Calculated properties

formula	case	functional	remark	result
amorphous SiO₂ with a surface OH density of 4.1 nm⁻²	etch step (*O)3SiF + H2O(g) + H2O(g) → (*O)2SiF(OH) + *OH + H2O(g) (H2O breaking the Si-O back bond, with a second H2O as the proton's relay), at the silicon atom that originally has one 1.58 Å Si-F bond and 1.60, 1.61 and 1.63 Å Si-O bonds, losing the 1.61 Å bond, 1.45 nm² per cell	r2SCAN+rVV10	one patch of a glass that a learned potential made; one site of one small amorphous model; the reference surface relaxed to a lower form; the surface is metastable, as it has a lower form	E_HOMO − E_vac of the slab before reaction -8.21 eV; lowest unoccupied level of the slab relative to the vacuum level before reaction -2.02 eV
Si(100)-2×1 with the dangling bond of every dimer atom saturated by one H	etch step H2O2(g) → OH (on the site's neighbour Si) + OH (on the site's own Si), with the surface's Si-Si parted (the first reaction of H2O2 near the Si-O back bond of (*O)2(*SiH)SiH; O inserted in two of its back bonds), 1.18 nm² slab model	r2SCAN+rVV10	its k-points omit Γ, so the gap may be too wide	E_HOMO − E_vac of the slab before reaction -5.26 eV; lowest unoccupied level of the slab relative to the vacuum level before reaction -3.48 eV
amorphous Si₃N₄ with NH₂ and NH surface densities of 4.3 and 4.3 nm⁻²	etch step (*N)3SiF + HF(g) → (*N)2SiF2 + *NH (HF breaking the Si-N back bond), at the silicon atom that originally has one 1.60 Å Si-F bond and 1.73, 1.76 and 1.78 Å Si-N bonds, losing the 1.78 Å bond, 1.16 nm² per cell	r2SCAN+rVV10	one patch of a glass that a learned potential made; one site of one small amorphous model; the surface is metastable, as it has a lower form	E_HOMO − E_vac of the slab before reaction -4.91 eV; lowest unoccupied level of the slab relative to the vacuum level before reaction -1.03 eV; transition-state shift in the cell's outward dipole moment, referenced to the surface before the step -0.21 e Å; q_Hirshfeld(reacting N, TS) -0.29 e